Formula	Symmetry	Method	Narrowing of the bands at the Fermi level by G0W0 from r2SCAN [%]	Occupied bandwidth by G0W0 from r2SCAN [eV]	Quasiparticle weight Z at the Fermi level by G0W0 from r2SCAN
Bi4GaTe7	P-3m1, no. 164	G0W0@r2SCAN	-6	6.53	0.737
CaGaN	P4/nmm, no. 129	G0W0@r2SCAN	-5	4.05	0.691
BaSrZrNbO6	F-43m	G0W0@r2SCAN	9	0.57	0.601
Hf3ZnN	Cmcm	G0W0@r2SCAN	1	7.85	0.709
HfTaSe4	C2/m, no. 12	G0W0@r2SCAN	-3	6.60	0.684
Ba5Al5Pb	P-6m2, no. 187	G0W0@r2SCAN	0.00	5.99	0.688
In3Te2	R-3m	G0W0@r2SCAN	-3	7.26	0.713
Pb4InTe5	I4/mmm	G0W0@r2SCAN	-5	9.23	0.736
Ba4TiNb9O18	P4/mmm, no. 123	G0W0@r2SCAN	0.00	9.03	0.653
Sn3Te4	R-3m, no. 166	G0W0@r2SCAN	0.00	8.08	0.712
LiHfS2	R3m, no. 160	G0W0@r2SCAN	1	1.11	0.67
CsMo6Se7	R-3, no. 148	G0W0@r2SCAN	-3	5.53	0.652